Simulation summary

With r2SCAN+rVV10, we obtain for Sb adatom on freestanding 1H-MoS₂ (monolayer) with one Mo atom substituted by Nb (at the site where it adsorbs) (remark: this method missed its lab check) a distance from the sheet's mid-plane of 3.96 Å. Calculations on the gas-phase ion-pair formation e⁻ + LiF → Li⁺ + F⁻ + e⁻ with ωB97M-V//ωB97X-D3(BJ) (remark: not checked against measurements) yield a thermochemical threshold energy at 0 K of 7.90 eV. With r2SCAN+rVV10, we obtain for P42/nmc-phase HfO₂ whose cation sites are 12.5% Sc and whose anion sites are 6.25% F (cell and ions relaxed to zero stress, single Hf₂₈Sc₄O₆₀F₄ SQS cell) (remark: this method missed its lab check; the tetragonal cell is distorted, and is tetragonal only on average) a mean static permittivity (at fixed strain) of 25.7, a lowest principal static permittivity (at fixed strain) of 18.8, a middle principal static permittivity (at fixed strain) of 27.5 and a highest principal static permittivity (at fixed strain) of 30.9. With PBEsol, we obtain for platinum cluster containing 2 atoms, supported on iridium(111) (most stable configuration found, no reaction with the surface) (remark: the same calculation in r2SCAN+rVV10 missed its lab check) a binding energy per atom against isolated adatoms (positive if bound) of 0.18 eV, an energy to detach one atom as an isolated adatom of 0.37 eV and an energy per atom relative to the bulk metal of 0.83 eV. With HSE06 ΔSCF on r2SCAN+rVV10 geometries, we obtain for a surface N atom (bonded to H and Si, and to Si of the adsorbate; accepting an H bond from N, donating an H bond to N; level with the adsorbate-free surface's top heavy atom) beside the adsorbed product of the step N-H* + Si(nPr)(OMe)3 → N-Si(nPr)(OMe)2* + MeOH on β-Si3N4(0001) with 6.0 NH2 and 6.0 NH per nm² (coverage 0.67 per nm²) (remark: its lab check passed, but had no case like this; the product may have lower forms) a core-level N 1s binding energy (from the vacuum level of the adsorbate-free surface, calibrated to one measured line) of 401.39 eV and a core-level N 1s binding-energy shift (relative to the substrate's own line) of 0.95 eV. Calculations on the reaction Rh(hfac)(CO)2(g) + 5/4 O2(g) → Rh(s) + CF3CHO(g) + 3/2 CF2O(g) + 1/2 CO2(g) + 3 CO(g) (hfac: hexafluoroacetylacetonate) with optB88-vdW//rev-vdW-DF2 (remark: this method missed its lab check, putting depositions too far uphill) yield an electronic reaction energy of -2.01 eV, a reaction free energy with each gas at 1 bar (200 °C) of -5.20 eV, a reaction free energy with each gas at 1 bar (300 °C) of -5.80 eV and a reaction free energy with each gas at 1 bar (400 °C) of -6.40 eV. With LDA, we obtain for wurtzite AlN with O on 6.25% of the anion sites and compensating vacancies on 2.08% of the cation sites ((0001) film at -2% biaxial strain, Al47N45O3 cell, single domain) (remark: not checked against measurements) a piezoelectric constant e33 of 1.26 C/m², a piezoelectric constant e31 of -0.80 C/m², a piezoelectric constant e15 of -0.50 C/m² and a piezoelectric constant e31,f of a clamped film of -1.15 C/m². Calculations on the gas-phase reaction Hf(iPr)(OMe)3 → Hf(OMe)3 + iPr with a collision-limit estimate on ωB97M-V//PBE0-D3(BJ) (remark: not checked against measurements) yield a log10 of an upper bound on the high-pressure rate constant in s⁻¹ (200 °C) of -10.0, a log10 of an upper bound on the high-pressure rate constant in s⁻¹ (300 °C) of -4.6 and a log10 of an upper bound on the high-pressure rate constant in s⁻¹ (400 °C) of -0.7.